First-principles data

monoclinic ZrO2, Sc–vacancy defect pair (Sc_Zr–v_O), charge 0, spin 1/2, on the O site with 3 Zr at a mean 2.09 Å, about C1 symmetry, nucleus: Zr with 6 O at 2.04 to 2.26 Å, 3.45 Å from the atom with the most spin by r2SCAN on HSE06 geometries (remark: not checked against measurements) → C_Q(⁹¹Zr) -43.7 MHz
ordered Hf0.5Zr0.5O2 (Pc, monoclinic), Si–O defect pair (Si_Hf–O_i), polar orthorhombic phase, Hf and Zr in alternate (001) planes, charge -1, spin 1/2, about C1 symmetry, nucleus: Zr with 8 O at 2.13 to 2.45 Å, 2.29 Å from the atom with the most spin by r2SCAN on HSE06 geometries (remark: this charge is never the stable one) → C_Q(⁹¹Zr) -34.0 MHz, net spin within the atom's Voronoi cell -0.011 electrons